DFT results

crystal  symmetry  functional  result
MoSb4O12  I4/mmm  r2SCAN+U  mh (∥ ab) 6.5 m_0; hole effective mass along c 2.6 m_0
ThIBr  P21/m  r2SCAN+rVV10  minimum thorium–bromine bond distance d_min 3.03 angstrom; minimum thorium–iodine bond distance d_min 3.21 angstrom
La3NbO7  Cmcm  r2SCAN shifted to the HSE06 gap  zero-frequency electronic refractive index 2.10; ε_inf 4.41; real part of the complex refractive index at 589 nm 2.15; static electronic birefringence 0.030; Δn at 589 nm 0.034; Abbe number (νd) 30
NaLi2YBi2  P-3m1  DFT-r2SCAN  Bi quadrupolar coupling magnitude 33.6 MHz; maximum bismuth nuclear quadrupole resonance (NQR) frequency 5.61 MHz